DFT results

Task: estimate the rev-vdW-DF2 result for the Cu_6 cluster on fluorinated α-Al2O3(0001) (15.3 bridging F/nm²) (before reaction with the surface) (remark: the same calculation in r2SCAN+rVV10 missed its lab check).
Answer: energy of the heaped or upright form less the flat-lying form 0.24 eV

Task: estimate the RPBE-D3//r²SCAN+rVV10 result for HfI4 on clean anatase TiO2(101) (molecular adsorbate, areal density 0.86 nm⁻²) (remark: not checked against measurements).
Answer: E_ad (negative values indicate attraction to the surface) -1.64 eV

Q: What does r²SCAN ΔSCF on r²SCAN+rVV10 geometries give for an O atom (in C2H6GaO3; bonded to 2 O) of the adsorbed product of the step O-GaMe2* + O3 → O-GaMe(CH2-OOOH)* (earlier: GaMe3 binds at O-H and loses Me as CH4) on α-cristobalite SiO2(101) with 4.9 single silanols per nm² (coverage 0.61 per nm²) (remark: its lab check passed, but had no case like this; the product may have lower forms; less sure, as electrons probably drifted into a level that the hole pulls down)?
A: The binding energy E_b of the oxygen 1s level with respect to the vacuum level of the surface without adsorbates (calibrated to one measured line) is 540.28 eV, the XPS chemical shift of O 1s from the substrate component is 2.31 eV and the final-state (screening) contribution to the O 1s binding energy shift from the substrate line is -0.62 eV.

Q: What does r²SCAN ΔSCF on r²SCAN+rVV10 geometries give for an Al atom (bonded to 3 Cl, and to Ru of the surface) of intact adsorbed AlCl3 on H-covered Ru(0001) (θ = 1 ML, fcc sites) (θ = 0.99 nm⁻²) (remark: not checked against measurements)?
A: The Al 2p3/2 BE shift from Al with 3 bonded Cl neighbors in AlCl3 vapor (WF of the adsorbate-free surface added) is -3.97 eV, the Al 2p3/2 binding-energy shift excluding final-state relaxation, with the pre-adsorption surface work function added (reference: Al bonded to 3 Cl in gas-phase AlCl3) is -1.39 eV and the screening contribution ΔE_scr to the Al 2p3/2 XPS shift from Al with 3 Cl nearest neighbours in AlCl3 vapour, after adding the surface's pre-adsorption work function is -2.58 eV.

Q: What does harmonic transition-state theory on rev-vdW-DF2 give for the reaction AlH2Cl* → AlHCl* + H* on Al/Ir-terminated IrAl(110) (remark: this method missed its lab check on barriers; a bond is so stretched that an adsorbate may be little more than its pieces)?
A: The log10 of the rate constant of the forward reaction in s⁻¹ at 200 °C is 13.0, the log10 of the rate constant of the forward reaction in s⁻¹ at 300 °C is 13.1, the log10 of the rate constant of the forward reaction in s⁻¹ at 400 °C is 13.1 and the log₁₀(k_−1/s⁻¹), reverse step, per site with θ = 1 for each reacting adsorbate, T = 300 °C is 10.2.

Q: What does r²SCAN-D4/SMD//B3LYP-D4 give for the aqueous cleavage of the Si-O bond of SiF3-OSO2OH (a cluster model of SiO2 in sulfuric acid) by water (helped by H3PO4) (1 M etchant, 3 more waters treated explicitly, associative channel) (remark: this method missed its lab check)?
A: The Gibbs free energy of the fourth transition state (Si-O bond cleavage) relative to the separated reactants at 25 °C is -42.7 kJ mol⁻¹ and the G(product complex) − G(separated reactants) at 25 °C is -62.6 kJ mol⁻¹.

Task: estimate the PBE0-D3(BJ)/SMD//B3LYP-D4 with 12 explicit outer waters result for [Cr(C3H4N2)(H2O)5]³⁺(aq) ⇌ [Cr(C3H4N2)(OH)(H2O)4]²⁺(aq) + H⁺(aq) (ligand, in any protonation state: imidazole) (remark: the same calculation in ωB97M-V/SMD missed its lab check; the method's mean absolute error on like measurements is 2.2 log units).
Answer: acid dissociation exponent at 25 °C 3.2

Q: What does HISS give for V_O + S near the interface of a-SiO2 on a-InGaZnO4 (model 2) (1.3 Å deep in a-InGaZnO4, measured from interface 2) (remark: one site in one model; a lower structure may be missing; includes a wider rearrangement of the stack; an unsure charge correction; its depth differs with its charge; not checked against measurements)?
A: The binding energy of S relative to a free S atom (positive if bound), Fermi level at the VBM of amorphous InGaZnO4 is 7.36 eV and the dissociation energy for release of a free S atom, E_F at midgap of a-InGaZnO4 is 3.80 eV.